Computed values

[r2SCAN meta-GGA] rhombohedral Al4CoPt2 (R-3m, No. 166): solar absorptance of a flat surface = 41 %, luminous transmittance in daylight (10 nm film) = 28 %, −ε′/ε″ (633 nm) = 0.39, R at 633 nm = 61 %, mean imaginary relative permittivity ε″ due to interband transitions in the 800–2500 nm range = 36.6, ⟨σ_abs⟩/V over the 700–1350 nm band for a small sphere in H₂O = 4.6 μm² per μm³
[r2SCAN meta-GGA] hexagonal Al2B6Sc (P6/mmm, No. 191): solar absorptance of a flat surface = 44 %, luminous transmittance in daylight (10 nm film) = 54 %, −ε′/ε″ (633 nm) = 0.44, R at 633 nm = 48 %, polarization-dependent reflectance difference (633 nm) = 5 points, mean imaginary relative permittivity ε″ due to interband transitions in the 800–2500 nm range = 20.3